formula & symmetry & system & theory & remark & result \\
\hline
Bi(0001)/rock salt-structured CaO(110) stack & - & - & r²SCAN+rVV10 & this method failed a lab check: a work of adhesion's change between two substrates & equilibrium wetting angle θ$_{eq}$ 33 ° \\
CeCoO$_{3}$ & Cmcm, #63 & - & r²SCAN+U & - & Curie–Weiss θ 2.8 K; maximum spin wave speed c$_{max}$ 0.94 km s⁻¹; slowest spin-wave velocity v$_{sw}$ 0.67 km s⁻¹ \\
Fm-3m Ar(100) on P4/nmm PbClF(001) & - & - & r²SCAN+rVV10 with HSE06 band edges & this method missed its lab check & conduction band discontinuity ΔE$_{c}$ (positive if higher in Ar) 3.37 eV \\
KNiIO6 & P312 & holes & HSE06+SOC & The holes are so heavy that they may hop rather than move in bands, which the calculation assumes & (PF/τ)_max (300 K) 9.0 ×10¹⁰ W/(m K² s); (PF/τ)_max (600 K) 13 ×10¹⁰ W/(m K² s); (PF/τ)_max (900 K) 14 ×10¹⁰ W/(m K² s) \\
Mg$_{3}$Sb$_{2}$(0001) (P$\bar{3}$m1) on top of Si(111) (Fd$\bar{3}$m) & - & - & r²SCAN+rVV10 with HSE06 band edges & this method missed its lab check & conduction band discontinuity ΔE$_{c}$ (positive if higher in Mg$_{3}$Sb$_{2}$) -0.16 eV \\
Sr$_{2}$SnO$_{4}$ (strontium orthostannate) & Cmce, #64 & p-type conduction & HSE06+SOC & - & Seebeck coefficient α for a doping density of 1e+18/cm³ at 600 K 840 uV/K; Seebeck coefficient α for a doping density of 1e+19/cm³ at 600 K 642 uV/K; Seebeck coefficient α for a doping density of 1e+20/cm³ at 600 K 444 uV/K; Seebeck coefficient α for a doping density of 1e+21/cm³ at 600 K 251 uV/K \\
Mn3AlO6 & P-1 & - & r²SCAN+U & - & orbital-resolved DOS at E$_{F}$ for Mn 3d (eV⁻¹ per Mn atom) 0.17; orbital-resolved DOS at E$_{F}$ for Al 3p (eV⁻¹ per Al atom) 0.013; orbital-resolved DOS at E$_{F}$ for O 2p (eV⁻¹ per O atom) 0.087 \\
Tl2HgF4 & Cmmm & - & DFT (r2SCAN) & - & EFG tensor eigenvalue V$_{zz}$ for Hg 16.0 ×10²¹ V/m²; (V$_{xx}$ − V$_{yy}$)/V$_{zz}$ at the Hg site 0.31; abs(C$_{Q}$) for Hg 150 MHz; highest-frequency Hg NQR line 76.2 MHz \\
Sr3O(CO4) & I4/mcm & Cl on O's site, site 16l at 0.12 0.62 0.33, in the growth that favours it most & r²SCAN with HSE06 band edges & - & formation energy E$_{f}$ of the defect with charge +1 for a Fermi level at the top of the valence band -1.12 eV \\
CuAl$_{3}$As$_{2}$Se$_{2}$ & P$\bar{4}$m2, #115 & - & GW (G0W0 from r²SCAN) & - & calculated E$_{g}$ (direct) 2.28 eV; calculated band gap including spin-orbit coupling 2.25 eV; calculated SOC-corrected minimum direct gap 2.25 eV \\
HoAu$_{2}$ & I4/mmm, #139 & 197Au Mössbauer spectroscopy & DFT (r2SCAN) & - & electric quadrupole splitting at the gold nucleus -1.28 mm/s; EFG tensor eigenvalue V$_{zz}$ for Au -12.1 ×10²¹ V/m²; (V$_{xx}$ − V$_{yy}$)/V$_{zz}$ at the Au site 0.00 \\
C$_{6}$H$_{3}$ClN$_{3}$S$_{2}$Se$_{2}$ & P2$_{1}$2$_{1}$2$_{1}$, #19 & - & r²SCAN+rVV10 & - & net magnetic moment μ 0.00 μ_B/atom \\
YIr$_{2}$GaB & Cmcm, #63 & - & DFT (r2SCAN) & - & EFG tensor eigenvalue V$_{zz}$ for Ir -18.4 ×10²¹ V/m²; (V$_{xx}$ − V$_{yy}$)/V$_{zz}$ at the Ir site 0.12; abs(C$_{Q}$) for Ir 363 MHz; highest-frequency Ir NQR line 182 MHz \\
W$_{3}$MnIr$_{4}$ & I4/mmm, #139 & - & DFT (r2SCAN) & - & EFG tensor eigenvalue V$_{zz}$ for Ir 1.43 ×10²¹ V/m²; (V$_{xx}$ − V$_{yy}$)/V$_{zz}$ at the Ir site 0.85 \\
CuAuGa$_{2}$Te$_{4}$ & I$\bar{4}$, #82 & 197Au Mössbauer spectroscopy & r²SCAN+rVV10 & - & electric quadrupole splitting at the gold nucleus 0.08 mm/s; EFG tensor eigenvalue V$_{zz}$ for Au 0.78 ×10²¹ V/m²; (V$_{xx}$ − V$_{yy}$)/V$_{zz}$ at the Au site 0.00 \\
amorphous Fe68B18Zr14 & - & - & DFT (r2SCAN) & a learned potential made the glass; the density missed its lab check & modulus of elasticity 132.453 GPa; mean coordination by solid-angle shells 12.015; mean bond length by solid-angle shells 2.572 Å \\